Calculated properties

bare Ru(0001), tricarbonyl(trimethylenemethane)ruthenium adsorbed on a full inhibitor layer of FC6H4NH2 (bound by FC6H4NH2 → C6H5NF* + ½ H2; 2.5 per nm²), 1.57 nm² cell
functional: rev-vdW-DF2//r2SCAN+rVV10
remark: not checked against measurements
molecular adsorption energy (negative if bound): -0.56 eV

methylated amorphous SiO2 (a model of SiOCH), with 2.8 Si-CH3 and 1.4 OH per nm², carrying the product of O-H* + Ru(EtCp)(NC4H4) → O-Ru(EtCp)* + pyrrole, H2 adsorbed, 1.45 nm² cell
functional: ωB97M-V//r2SCAN+rVV10
remark: not checked against measurements; one patch of a glass that a learned potential made; the reference surface relaxed to a lower form; the slab may have a lower form
molecular adsorption energy (negative if bound): -0.59 eV

bare W(110) surface, H2 adsorbed on a full inhibitor layer of 2,2,6,6-tetramethyl-3,5-heptanedione (enol) (bound by Hthd → C11H19O2* + ½ H2; 1.3 per nm²), 1.48 nm² cell
functional: r2SCAN+rVV10
remark: this method missed its lab check on layers' densities and losses
molecular adsorption energy (negative if bound): -0.09 eV

hydroxylated m-ZrO2(-111), bridging OH coverage 4.5 nm⁻², H2 adsorbed on a full inhibitor layer of ethanol (bound by EtOH + OH* → C2H5O* + H2O; 4.5 per nm²), 1.33 nm² cell
functional: rev-vdW-DF2//r2SCAN+rVV10
remark: r2SCAN+rVV10 missed its lab check on layers' densities and losses
molecular adsorption energy (negative if bound): -0.10 eV

bare Cu(110) surface, tetrakis(dimethylamido)hafnium adsorbed on a full inhibitor layer of aniline (bound by aniline → C6H6N* + ½ H2; 3.7 per nm²), less one molecule per cell,, 1.08 nm² cell
functional: rev-vdW-DF2//r2SCAN+rVV10
remark: not checked against measurements
molecular adsorption energy (negative if bound): -1.12 eV

clean TiN(100), H2O adsorbed on a full inhibitor layer of butylphosphonic acid (bound by BuPO3H2 → PC4H10O3* + ½ H2; 5.6 per nm²), 1.78 nm² cell
functional: rev-vdW-DF2//r2SCAN+rVV10
remark: r2SCAN+rVV10 missed its lab check on layers' densities and losses; its electronic state is in doubt
molecular adsorption energy (negative if bound): -0.12 eV

amorphous HfO2 with 6.7 OH per nm², (cyclopentadienyl)tris(dimethylamido)hafnium adsorbed on a full inhibitor layer of 1-octanethiol (bound by OctSH + OH* → C8H17S* + H2O; 4.2 per nm²), less one molecule per cell,, 1.19 nm² cell
functional: optB88-vdW//r2SCAN+rVV10
remark: not checked against measurements; one patch of a glass that a learned potential made
molecular adsorption energy (negative if bound): -1.21 eV

unpassivated a-Al2O3 slab without adsorbates, bis(ethylcyclopentadienyl)ruthenium adsorbed on a full inhibitor layer of aniline (bound by aniline → C6H6N* + H*; 2.7 per nm²), 1.11 nm² cell
functional: optB88-vdW//r2SCAN+rVV10
remark: not checked against measurements; one patch of a glass that a learned potential made
molecular adsorption energy (negative if bound): -1.65 eV

4H-SiC(0001):H (one Si–H bond per topmost Si), tricarbonyl(2,3-dimethylbutadiene)ruthenium adsorbed, 0.98 nm² cell
functional: ωB97M-V//r2SCAN+rVV10
remark: not checked against measurements; on the hexagonally stacked one of this polytype's two terraces
molecular adsorption energy (negative if bound): -0.54 eV

amorphous WO3 surface bearing 4.1 OH groups per square nanometer, a model of the native oxide on W metal, tetrakis(dimethylamido)molybdenum adsorbed, 1.46 nm² cell
functional: HSE06-D3(BJ)//r2SCAN+rVV10
remark: not checked against measurements; one patch of a glass that a learned potential made
molecular adsorption energy (negative if bound): -1.29 eV

bare Mo(110) surface, bis(acetylacetonato)dicarbonylruthenium adsorbed, 1.54 nm² cell
functional: rev-vdW-DF2//r2SCAN+rVV10
remark: this method missed its lab check on desorption; the adsorbed molecule has a nearly broken bond
molecular adsorption energy (negative if bound): -4.89 eV

bare Pt(111), H2 adsorbed on a full inhibitor layer of acetylacetone (enol) (bound by Hacac → C5H7O2* + ½ H2; 2.4 per nm²), 1.67 nm² cell
functional: RPBE//r2SCAN+rVV10
remark: r2SCAN+rVV10 missed its lab check on layers' densities and losses
molecular adsorption energy (negative if bound): 0.02 eV